harmonic transition-state theory on RPBE//rev-vdW-DF2 gives the reaction Ru(PhEt)(chd)* → Ru(chd)* + PhEt* on Ru(0001) precovered with 1.3 PhEt per nm² (1.59 nm² cell, PhEt: ethylbenzene, chd: 1,3-cyclohexadiene) (remark: the saddle is mainly another motion than the bond's breaking; may be too fast, as any rise to the separated fragments isn't counted; the reactant is unbound in this method, so this means little) a log10 of the forward rate constant in s⁻¹ (200 °C) of -2.9, a log10 of the forward rate constant in s⁻¹ (300 °C) of 0.0 and a log10 of the forward rate constant in s⁻¹ (400 °C) of 2.0.
harmonic transition-state theory on r²SCAN+rVV10//rev-vdW-DF2 gives the elementary step *Al(CH3CH(CH3)O)I → *Al(CH3CH(CH3)O) + *I on the Al termination of Al3Ti(110) (remark: the same calculation in rev-vdW-DF2 missed its lab check on barriers) a log10 of the forward rate constant in s⁻¹ (200 °C) of 5.3, a log10 of the forward rate constant in s⁻¹ (300 °C) of 6.7, a log10 of the forward rate constant in s⁻¹ (400 °C) of 7.7 and a log10 of the backward rate constant in s⁻¹ (300 °C, per site at unit coverages) of 12.5.
harmonic transition-state theory on RPBE//rev-vdW-DF2 predicts that H abstraction from adsorbed cyclo[CH2CH2CH2CH2CH2CH2CHCH] giving adsorbed cyclo[CH2CH2CH2CHCH2CH2CHCH] and adsorbed H on Al-terminated θ-CuAl2(001) has a log10 of the forward rate constant in s⁻¹ (200 °C) of -10.8, a log10 of the forward rate constant in s⁻¹ (300 °C) of -6.8, a log10 of the forward rate constant in s⁻¹ (400 °C) of -4.0, a log10 of the backward rate constant in s⁻¹ (300 °C, per site at unit coverages) of -0.3 and a log10 of the reaction probability per collision from the gas (300 °C) of -23.5.
harmonic transition-state theory on rev-vdW-DF2 gives the reaction Si(CH3)2(N(CH3)2)* → N(CH3)2* + Si(CH3)2* on Mo(110) (remark: this method missed its lab check on barriers) a log10 of the forward rate constant in s⁻¹ (200 °C) of 6.6, a log10 of the forward rate constant in s⁻¹ (300 °C) of 7.8, a log10 of the forward rate constant in s⁻¹ (400 °C) of 8.7 and a log10 of the backward rate constant in s⁻¹ (300 °C, per site at unit coverages) of 5.4.
harmonic transition-state theory on r²SCAN+rVV10//rev-vdW-DF2 gives SiCl3N(CH3)2(a) → N(CH3)2(a) + SiCl3(a) on the (110) face of CsCl-prototype RuSi terminated by both Ru and Si (remark: the same calculation in rev-vdW-DF2 missed its lab check on barriers; only an estimate, as no saddle converged) a log10 of the forward rate constant in s⁻¹ (200 °C) of -1.9, a log10 of the forward rate constant in s⁻¹ (300 °C) of 0.4, a log10 of the forward rate constant in s⁻¹ (400 °C) of 2.0, a log10 of the backward rate constant in s⁻¹ (300 °C, per site at unit coverages) of -2.8 and a log10 of the reaction probability per collision from the gas (300 °C) of -9.6.
harmonic transition-state theory on optB88-vdW//rev-vdW-DF2 gives the elementary step C2H4* → 2CH2* on the Ir(211) surface (remark: the same calculation in rev-vdW-DF2 missed its lab check on barriers) a log10 of the forward rate constant in s⁻¹ (200 °C) of 2.1, a log10 of the forward rate constant in s⁻¹ (300 °C) of 4.1, a log10 of the forward rate constant in s⁻¹ (400 °C) of 5.5, a log10 of the backward rate constant in s⁻¹ (300 °C, per site at unit coverages) of 1.5 and a log10 of the reaction probability per collision from the gas (300 °C) of 0.0.
harmonic transition-state theory on r²SCAN+rVV10//rev-vdW-DF2 gives the reaction Pt(CH3)2* + H* → Pt(CH3)* + CH4* on Si-terminated PtSi(011) (axes b < a < c) (remark: the same calculation in rev-vdW-DF2 missed its lab check on barriers; a pose with a barely broken bond is lower; a much lower path may exist) a log10 of the forward rate constant in s⁻¹ (200 °C, per site at unit coverages) of -1.7, a log10 of the forward rate constant in s⁻¹ (300 °C, per site at unit coverages) of 0.9 and a log10 of the forward rate constant in s⁻¹ (400 °C, per site at unit coverages) of 2.7.
harmonic transition-state theory on optB88-vdW//rev-vdW-DF2 gives the reaction dmap* → CH3CHCH2N(CH3)CH3* + O* on Ni/Si-terminated NiSi(111) (dmap: 1-dimethylamino-2-propoxide) (remark: the same calculation in rev-vdW-DF2 missed its lab check on barriers; further bonds break past the saddle) a log10 of the forward rate constant in s⁻¹ (200 °C) of 3.3, a log10 of the forward rate constant in s⁻¹ (300 °C) of 5.1, a log10 of the forward rate constant in s⁻¹ (400 °C) of 6.3 and a log10 of the backward rate constant in s⁻¹ (300 °C, per site at unit coverages) of -5.9.
harmonic transition-state theory on rev-vdW-DF2 predicts that breakdown of CC(O)CHC(C)O already adsorbed on rhodium (211) into CC(O)CHCO* and adsorbed C (remark: this method missed its lab check on barriers; a much lower path may exist) has a log10 of the forward rate constant in s⁻¹ (200 °C) of -1.2, a log10 of the forward rate constant in s⁻¹ (300 °C) of 1.5, a log10 of the forward rate constant in s⁻¹ (400 °C) of 3.5 and a log10 of the backward rate constant in s⁻¹ (300 °C, per site at unit coverages) of 0.3.
harmonic transition-state theory on optB88-vdW//rev-vdW-DF2 gives Me-amd loss from adsorbed Al(Me-amd)I2, giving AlI2* + Me-amd*, on Al/Ni-terminated NiAl(110) (Me-amd: N,N'-dimethylacetamidinate) (remark: the same calculation in rev-vdW-DF2 missed its lab check on barriers) a log10 of the forward rate constant in s⁻¹ (200 °C) of 8.6, a log10 of the forward rate constant in s⁻¹ (300 °C) of 9.3, a log10 of the forward rate constant in s⁻¹ (400 °C) of 9.8, a log10 of the backward rate constant in s⁻¹ (300 °C, per site at unit coverages) of 11.0 and a log10 of the reaction probability per collision from the gas (300 °C) of 0.0.
harmonic transition-state theory on r²SCAN+rVV10//rev-vdW-DF2 predicts that the elementary step *NO → *N + *O on W(110) (remark: the same calculation in rev-vdW-DF2 missed its lab check on barriers; the saddle has no imaginary mode on a rigid slab; the saddle is mainly another motion than the bond's breaking) has a log10 of the forward rate constant in s⁻¹ (200 °C) of 12.8, a log10 of the forward rate constant in s⁻¹ (300 °C) of 12.8, a log10 of the forward rate constant in s⁻¹ (400 °C) of 12.8 and a log10 of the backward rate constant in s⁻¹ (300 °C, per site at unit coverages) of -19.7.
harmonic transition-state theory on RPBE//rev-vdW-DF2 predicts that dissociation of adsorbed SiHOC(CH3)(CHC(CH3)(O)) into adsorbed SiOC(CH3)(CHC(CH3)(O)) and an adsorbed H atom on the (111) surface of Cu has a log10 of the forward rate constant in s⁻¹ (200 °C) of 7.9, a log10 of the forward rate constant in s⁻¹ (300 °C) of 8.8, a log10 of the forward rate constant in s⁻¹ (400 °C) of 9.5 and a log10 of the backward rate constant in s⁻¹ (300 °C, per site at unit coverages) of 8.3.